DFT results

Ir8Ni7ZnLa16O48 in P-1; r²SCAN+U (remark: the magnetic order is undecided); maximum on-site magnetic moment: 1.67 μB; saturation magnetization: 0.07 T; ferromagnetic stabilization energy relative to the lowest competing magnetic order: -8 meV per magnetic atom
Mn3Cu3Te8 in R-3m; r²SCAN+rVV10; maximum on-site magnetic moment: 3.80 μB; saturation magnetization: 0.34 T; absolute DOS spin polarization at EF: 21 %; ferromagnetic stabilization energy relative to the lowest competing magnetic order: 32 meV per magnetic atom
Ti3Ba3O8 in P-1; r²SCAN+U; maximum on-site magnetic moment: 0.64 μB; saturation magnetization: 0.00 T; ferromagnetic stabilization energy relative to the lowest competing magnetic order: -68 meV per magnetic atom
Mn2As3O6Br in P2/c; r²SCAN+U+rVV10; maximum on-site magnetic moment: 4.17 μB; saturation magnetization: 0.00 T; ferromagnetic stabilization energy relative to the lowest competing magnetic order: -12 meV per magnetic atom
Rh2NiMg3 in Cmmm; DFT-r2SCAN (remark: the magnetic order is undecided); maximum on-site magnetic moment: 0.26 μB; saturation magnetization: 0.00 T; absolute DOS spin polarization at EF: 0.00 %; ferromagnetic stabilization energy relative to the lowest competing magnetic order: -4 meV per magnetic atom
TiCu16Sr7O24 in C2; r²SCAN+U (remark: the magnetic order is undecided); maximum on-site magnetic moment: 0.60 μB; saturation magnetization: 0.04 T; ferromagnetic stabilization energy relative to the lowest competing magnetic order: -94 meV per magnetic atom
Ba7Sr8LuO32 in P1; r²SCAN0 (remark: the magnetic order is undecided); maximum on-site magnetic moment: 0.62 μB; saturation magnetization: 0.02 T
SmCrTeO6 in P-31c; r²SCAN+U (remark: 4f moments left out); maximum on-site magnetic moment: 2.43 μB; saturation magnetization: 0.00 T; ferromagnetic stabilization energy relative to the lowest competing magnetic order: -5 meV per magnetic atom